| crystal | symmetry | system | functional | remark | result |
|---|---|---|---|---|---|
| hydroxylated wurtzite-phase ZnO(0001) surface, with 5.6 bridging OH per nm² | - | reaction O-H* + SnCl4 → O-SnCl3* + HCl (first ligand exchange), 1.08 nm² cell | transition-state theory on HSE06-D3(BJ)//r²SCAN+rVV10 | r2SCAN+rVV10 missed its lab check on barriers; other bonds change too; the polar slab has an unscreened field; the products lie above the transition state | log10 k (s⁻¹) from an intermediate, T = 100 °C -6.2; log10 k (s⁻¹) from an intermediate, T = 200 °C -2.0; log10 k (s⁻¹) from an intermediate, T = 300 °C 0.8; log10 k (s⁻¹) from an intermediate, T = 400 °C 2.7 |
| amorphous In-Ga-Zn-O (In:Ga:Zn = 1:3:2) | - | Zn atom (bonded to 4 O at 1.92 to 2.01 Å), defect-free, quenched sample 8 | r²SCAN | such values missed their lab check; a learned potential made the glass | ⁶⁷Zn NQCC (C_Q) 8.1 MHz; quadrupolar asymmetry parameter ηQ 0.36 |
| Ge | - | S_Ge-Si_Ge complex, at the measured lattice, charge +1, spin 1/2, about Cs symmetry, nucleus: Ge with 4 Ge at 2.44 to 2.45 Å, 6.09 Å from the atom with the most spin, mean of 2 alike | DD-PBE0 on HSE06 geometries | - | integrated spin magnetization in the atom's Voronoi volume 0.022 electrons |
| AlN | P6₃mc, #186 | N interstitial at the c-type screw TD, Burgers vector [0001], line along [0001], lowest core structure found, one defect per 10.0 Å of line | HSE06 on r²SCAN geometries | the same calculation in r2SCAN missed its lab check in Si | Eb to the dislocation (q = -1, Eb > 0 attractive) 5.00 eV; Eb to the dislocation (q = +1, Eb > 0 attractive) 5.24 eV |
| hydroxylated α-Al₂O₃(0001) with 15.3 bridging OH per nm² | - | reaction O-H* + (O)2SiH2* → (O)3SiH* + H2 (later ligand exchange; following O-H* + SiH2Cl2 → O-SiH2Cl* + HCl and then O-H* + O-SiH2Cl* → (O)2SiH2* + HCl; the grafted Si is bonded to two O of the surface), 1.37 nm² cell | r²SCAN+rVV10 | charges from the smooth valence density | Bader charge on the reacting Si atom in the transition state 3.00 e |
| CH3C(CH2)CH3 adsorbed on Al-terminated D023-ZrAl3(110) | - | - | detailed balance with unit sticking on rev-vdW-DF2 | this method missed its lab check on binding energies | log10 of the rate constant for desorption in s⁻¹ at 200 °C 8.5; log10 of the rate constant for desorption in s⁻¹ at 300 °C 10.0; log10 of the rate constant for desorption in s⁻¹ at 400 °C 11.1 |
| antipolar orthorhombic (Pbca) HfO2 with Y on 6.25% of the cation sites and compensating vacancies on 1.56% of the O sites | - | clamped to the polar phase's (111) plane at +1% biaxial strain, in its own lowest orientation, one quasi-random Hf30Y2O63 cell | HSE06 on r²SCAN+rVV10 geometries | not checked against measurements | highest occupied level relative to that of the polar Pca2_1 film, aligned at the anions -0.11 eV; conduction band edge relative to that of the polar Pca21 film, with levels aligned at the anions 0.46 eV |
| Ge diffusion along the Σ3 (111)[1-10] symmetric tilt grain boundary in fcc Cu | - | - | PBEsol | the same calculation in r2SCAN missed its lab check | energy difference between substitutional Ge and the most stable state of Ge there 0.00 eV; E(Ge_Cu + V_Cu pair) − E(most stable Ge state there) 1.05 eV |
| hydroxylated monoclinic HfO₂(001) surface (7.6 bridging OH/nm²) | - | C atom (in C8H26N4Zr; bonded to 3 H and N; one of 8 alike) of reacted Zr(NMe2)4 (turned into C8H26N4Zr (with H2 from the slab, on O)), coverage 0.95 per nm² | r²SCAN ΔSCF on r²SCAN+rVV10 geometries | its lab check passed, but had no case like this; other products may be lower | EB(C 1s) (adsorbate-free surface E_vac = 0, calibrated to one experimental line) 291.28 eV |
| 4H-SiC | P63mc | Al on Si's site next to Al on Si's site, 4H polytype, charge 0, spin 1, on the quasi-cubic site of Si and the quasi-cubic site of Si, about Cs symmetry, nucleus: C with 3 Si at 1.85 to 1.86 Å and 1 Al at 2.00 Å, 3.15 Å from the atom with the most spin, mean of 2 alike | PBEsol on HSE06 geometries | the ground state is unsure; probably depends on the cell's size | ¹³C isotropic hyperfine parameter a_iso 4.18 MHz; ¹³C anisotropic hyperfine parameter b (A∥ = a + 2b) 4.19 MHz; integrated spin magnetization in the atom's Voronoi volume 0.110 electrons |
| CH₃CH₂CH₂C* dissociation to CH₃CH₂CHC* and H* on C54-phase TiSi₂(131) with mixed Si/Ti termination (indexed with a < b < c) | - | - | rev-vdW-DF2 | this method missed its lab check | activation energy from the adsorbed reactant 0.69 eV |
| amorphous In-Ga-O with In:Ga = 1:2 | - | O atom (bonded to 3 In and 1 Ga; 2.48 Å from the defect) at an O vacancy holding two H (charge 0; as two H on metals; the missing O was bonded to 2 Ga; nearest metals Ga at 1.7 Å, Ga at 1.9 Å, Ga at 2.6 Å, In at 3.4 Å and In at 3.5 Å) | HSE06 on r²SCAN geometries | such values missed their lab check; a learned potential made the glass; includes a lasting rearrangement of the glass | ¹⁷O quadrupole coupling constant (C_Q) 3.74 MHz |